crystal & case & method & remark & initial-state In 1s binding-energy shift (relative to its element's mean in the defect-free film) [eV] & initial-state In 1s binding-energy shift (relative to the same atom without the defect) [eV] \\
\hline
amorphous InGaZnO4 & In atom (neighbours O at 2.04, 2.04, 2.14, 2.15 and 2.31 Å; nearest metal Ga at 2.84 Å; 2.7 Å from the defect) at interstitial H (charge +1; as a hydroxyl; nearest metals Ga at 2.4 Å, Ga at 2.6 Å, In at 2.7 Å, In at 2.8 Å and In at 2.8 Å) & r²SCAN & not checked against measurements; a learned potential made the glass; without the cell's charged background, about 0.2 eV higher per unit of positive charge; with the core hole its sign may differ & 0.60 & 0.47 \\
amorphous oxide of In and Zn in the atomic ratio 1:1 & In atom (bonded to 6 O; 3.35 Å from the defect) at an O vacancy holding one H (charge -1; as H on metal; the missing O was bonded to 2 In and 1 Zn; nearest metals In at 1.6 Å, In at 1.8 Å, Zn at 2.3 Å, In at 3.2 Å and In at 3.3 Å) & r²SCAN & not checked against measurements; a learned potential made the glass; the structure isn't a minimum in HSE06; it may ionize in a larger cell; metals trap two of the electrons, and in HSE06 such forms are almost never as stable as charge +1; without the cell's charged background, about 0.2 eV higher per unit of positive charge; with the core hole its sign may differ & -0.08 & -0.22 \\
a-In–Ga–Zn–O with cation ratio In:Ga:Zn = 2:3:1 & In atom (bonded to 4 O; 3.73 Å from the defect) at interstitial H (charge +1; as a hydroxyl; nearest metals Ga at 2.4 Å, In at 2.6 Å, In at 2.9 Å, Zn at 3.0 Å and Ga at 3.1 Å) & r²SCAN & not checked against measurements; a learned potential made the glass; includes a lasting rearrangement of the glass; without the cell's charged background, about 0.2 eV higher per unit of positive charge; with the core hole its sign may differ & 0.49 & 0.07 \\
amorphous In-Ga-Zn oxide (In:Ga:Zn = 2:2:1) & In atom (bonded to 6 O; 3.87 Å from the defect) at interstitial H (charge -1; as H on metal; nearest metals In at 1.8 Å, In at 2.0 Å, Ga at 2.8 Å, In at 3.1 Å and Zn at 3.2 Å) & r²SCAN & not checked against measurements; a learned potential made the glass; usually not the lowest form at this charge; without the cell's charged background, about 0.2 eV higher per unit of positive charge; with the core hole its sign may differ & 0.15 & -0.08 \\
am-In₂O₃ & In atom (bonded to 6 O; 3.56 Å from the defect) at interstitial H (charge -1; as a hydroxyl; nearest metals In at 2.3 Å, In at 2.6 Å, In at 2.7 Å, In at 2.8 Å and In at 3.0 Å) & r²SCAN & not checked against measurements; a learned potential made the glass; it may ionize in a larger cell; metals trap two of the electrons, and in HSE06 such forms are almost never as stable as charge +1; includes a lasting rearrangement of the glass; without the cell's charged background, about 0.2 eV higher per unit of positive charge; with the core hole its sign may differ & 0.10 & 0.28 \\
a-In–Ga–Zn–O with cation ratio In:Ga:Zn = 4:2:3 & In atom (bonded to 5 O; 3.79 Å from the defect) at an O vacancy holding one H (charge +1; as H on metal; the missing O was bonded to 2 In and 2 Ga; nearest metals Ga at 1.8 Å, Ga at 2.1 Å, In at 2.5 Å, In at 2.5 Å and Zn at 3.2 Å) & r²SCAN & not checked against measurements; a learned potential made the glass; without the cell's charged background, about 0.2 eV higher per unit of positive charge; with the core hole its sign may differ & -0.23 & -0.12 \\
a-In–Ga–Zn–O with cation ratio In:Ga:Zn = 5:1:6 & In atom (bonded to 5 O; 3.33 Å from the defect) at an O vacancy holding two H (charge 0; as two H on metals; the missing O was bonded to 1 In and 3 Zn; nearest metals Zn at 1.9 Å, Zn at 1.9 Å, In at 2.1 Å, Zn at 2.2 Å and In at 3.6 Å) & r²SCAN & not checked against measurements; a learned potential made the glass; with the core hole its sign may differ & 0.09 & 0.10 \\
amorphous In-Ga-Zn oxide (In:Ga:Zn = 2:1:1) & In atom (neighbours O at 2.07, 2.16, 2.22, 2.31 and 2.42 Å; H at 1.88 Å; nearest metal Zn at 3.01 Å; 1.88 Å from the defect) at an O vacancy holding two H (charge 0; as two H on metals; the missing O was bonded to 2 In and 2 Zn; nearest metals Zn at 2.0 Å, In at 2.1 Å, In at 2.2 Å, Zn at 2.5 Å and Zn at 3.4 Å) & r²SCAN & not checked against measurements; a learned potential made the glass; with the core hole its sign may differ & 0.41 & -0.02 \\
a-In–Ga–Zn–O with cation ratio In:Ga:Zn = 3:1:2 & In atom (neighbours O at 2.07, 2.08, 2.16, 2.41 and 2.61 Å; H at 1.92 Å; nearest metal Zn at 3.24 Å; 1.92 Å from the defect) at an O vacancy holding one H (charge +1; as H on metal; the missing O was bonded to 3 In; nearest metals In at 2.0 Å, In at 2.0 Å, In at 2.2 Å, Ga at 3.5 Å and Zn at 3.7 Å) & r²SCAN & not checked against measurements; a learned potential made the glass; without the cell's charged background, about 0.2 eV higher per unit of positive charge; with the core hole its sign may differ & 0.53 & 0.68 \\
a-In–Ga–Zn–O with cation ratio In:Ga:Zn = 10:1:1 & In atom (bonded to 5 O; 3.60 Å from the defect) at interstitial H (charge -1; as H on metal; nearest metals In at 1.9 Å, In at 2.3 Å, In at 2.9 Å, Ga at 3.1 Å and Ga at 3.4 Å) & r²SCAN & not checked against measurements; a learned potential made the glass; usually not the lowest form at this charge; without the cell's charged background, about 0.2 eV higher per unit of positive charge; with the core hole its sign may differ & -0.13 & 0.05 \\